* YCr2O6 (space group P-31m, No. 162): r2SCAN+U real part of the relative permittivity at 633 nm 4.0, dielectric loss factor ε″ at 633 nm wavelength 3.7
* SrPd4In6 (space group I-42m, No. 121): r2SCAN real part of the relative permittivity at 633 nm 0.47, dielectric loss factor ε″ at 633 nm wavelength 23
* Hf2AlGe3 (space group Amm2): r2SCAN real part of the relative permittivity at 633 nm 10, dielectric loss factor ε″ at 633 nm wavelength 22
* LaRu2P2 (space group I4/mmm, No. 139): r2SCAN real part of the relative permittivity at 633 nm 7.0, dielectric loss factor ε″ at 633 nm wavelength 14
* SnGe2Te3 (space group Immm): r2SCAN+rVV10 real part of the relative permittivity at 633 nm -31, dielectric loss factor ε″ at 633 nm wavelength 38
* Sr2PdGe2 (space group C2/m, No. 12): r2SCAN real part of the relative permittivity at 633 nm 3.8, dielectric loss factor ε″ at 633 nm wavelength 11
* Ti2CrSi2 (space group P4/mbm, No. 127): r2SCAN real part of the relative permittivity at 633 nm 8.2, dielectric loss factor ε″ at 633 nm wavelength 24
* Ti3Ta2NbC6 (space group C2/m, No. 12): r2SCAN real part of the relative permittivity at 633 nm 4.1, dielectric loss factor ε″ at 633 nm wavelength 7.6
* Pd6Cu2Zn (space group C2/m): r2SCAN real part of the relative permittivity at 633 nm -11, dielectric loss factor ε″ at 633 nm wavelength 19
* PdPtCu2 (space group R3m): r2SCAN real part of the relative permittivity at 633 nm -11, dielectric loss factor ε″ at 633 nm wavelength 18
* Nb4GaSnC2 (space group P-6m2, No. 187): r2SCAN real part of the relative permittivity at 633 nm 5.0, dielectric loss factor ε″ at 633 nm wavelength 18
* ScZnAl (space group Imma, No. 74): r2SCAN real part of the relative permittivity at 633 nm -2.8, dielectric loss factor ε″ at 633 nm wavelength 16